Simulation summary

Ag$_{2}$AlBSe$_{4}$ in I$\bar{4}$ was studied in Boltzmann equation in r²SCAN, where its share of the lattice thermal conductivity that is tunnelling between modes at 300 K by the Boltzmann equation in r2SCAN equals 22.36 %, its ratio of the lattice thermal conductivity in r2SCAN at 300 K in the best direction to that in the worst equals 1.34, its lattice thermal conductivity in r2SCAN at 300 K in the worst direction equals 0.59 W/(m K), its mean width of the phonons, as a share of their frequency, in r2SCAN at 300 K equals 4.7 % and its mean lattice thermal conductivity at 300 K by the Boltzmann equation in r2SCAN equals 0.72 W/(m K). Within DFT (r2SCAN), Hf2Zr3N4 in P-3m1 is found to have a mean ε2 of the transitions between bands from 800 to 2500 nm of 46.1, a mean absorption of a small sphere in water from 700 to 1350 nm of 5.0 μm² per μm³ and a mean absorption of a small sphere in water from 400 to 700 nm of 32.0 μm² per μm³. Ba$_{8}$P$_{5}$Br(100) surface in I$\bar{4}$ was studied in r²SCAN+rVV10 (remark: perhaps lowered by a distortion), where its surface energy equals 0.77 J/m². Within Meep, on r²SCAN+rVV10, Sc3CoC4 in Immm is found to have a wire-grid extinction ratio at 248 nm of 31.6 dB and a wire-grid transmittance at 248 nm of 44 %. Sr4Se3S in R-3m was studied in strained cells' levels (r²SCAN, without spin-orbit coupling), where its holes' deformation potential equals 2.3 eV. Within DFT (r2SCAN), BaMgO$_{2}$(11$\bar{2}$2) surface in P3$_{1}$21 is found to have a surface energy of 1.07 J/m². Within r²SCANh, Sr$_{2}$VO$_{4}$ in I4/mmm is found to have a largest atomic moment of 0.76 μB, a magnetisation of 0.00 T and a lead of parallel spins over the best other order of -35 meV per magnetic atom. Within r²SCAN+U+rVV10, ZrSnO$_{3}$ in R$\bar{3}$ is found to have a volume of 17.2 Å³ per atom. V$_{2}$Si in Pnma was studied in DFT (r2SCAN), where its width of the hyperbolic range of photon energy equals 0.00 eV, its chroma C* equals 3, its lightness L* equals 79, its redness a* equals 0.00, its yellowness b* equals 3 and its least plasma energy over polarisations equals 1.43 eV. CsAu3Pb4 in Cmcm was studied in DFT (r2SCAN), where its energy of formation equals -0.15 eV per atom. Within r²SCAN+rVV10, Y4ZnTe3 in Cmcm is found to have a net moment of 0.07 μB per atom. Within a fit to the RPA's screening (on r²SCAN's bands), Ti$_{8}$O$_{13}$ in R$\bar{3}$ is found to have an inverse range of the screening of 1.32 Å⁻¹. Within DFT (r2SCAN), TbCoC in P4$_{2}$/mmc (remark: 4f moments left out) is found to have a net moment of 0.00 μB per atom. Pd7Ag in Fm-3m was studied in DFT (r2SCAN), where its volume equals 15.2 Å³ per atom. V$_{6}$Mo$_{5}$Fe in Immm was studied in r²SCAN, for the best-conducting or the mean polarisation (remark: above a zero of ε1 at 2.73 eV that is too damped to count), where its energy of the lowest plasmon for the best-conducting or the mean polarisation equals 11.16 eV. baddeleyite-type NbON in P21/c (temperature: 300) was studied in Boltzmann equation in the hybrid HSE06, where its mean lattice thermal conductivity at 300 K by the Boltzmann equation in HSE06 equals 20.57 W/(m K), its lattice thermal conductivity in its worst direction at 300 K by the Boltzmann equation in HSE06 equals 19.74 W/(m K), its ratio of the best direction's lattice thermal conductivity to the worst's at 300 K by the Boltzmann equation in HSE06 equals 1.07, its mean width of the phonons, as a share of their frequency, at 300 K by the Boltzmann equation in HSE06 equals 0.99 % and its share of the lattice thermal conductivity that is tunnelling between modes at 300 K by the Boltzmann equation in HSE06 equals 1.85 %.